crystal  space group  method  remark  highest zone-center phonon frequency [cm⁻¹]
tetragonal Y2CuGa  P4/mmm, no. 123  MACE-MPA-0 (machine-learned potential)  without LO-TO splitting  153